orthorhombic Cu₃TaSe₂S₂ (space group Cmm2, #35), at 300 K; DFT-r2SCAN; lattice thermal conductivity along the a axis within a single 100 nm grain: 3.0 W m⁻¹ K⁻¹; lattice thermal conductivity along the b axis within a single 100 nm grain: 2.9 W m⁻¹ K⁻¹; intragrain lattice thermal conductivity along c for a grain size of 100 nm: 2.8 W m⁻¹ K⁻¹
C54 TiSi₂ (space group Fddd, #70); DFT-r2SCAN; single-axis rms displacement u_rms (Ti, 0 K): 0.037 Å; single-axis rms displacement u_rms (Si, 0 K): 0.049 Å